DFT results

| Formula | Space group | Functional | Result |
|---|---|---|---|
| SnB2O3F2(10-13) surface | P31m | r2SCAN+rVV10 | specific surface energy 0.75 J m-2 |
| Mn3Al2B2 | Cmmm | time-dependent r2SCAN | TDDFT principal electron energy-loss peak position 21.2 eV |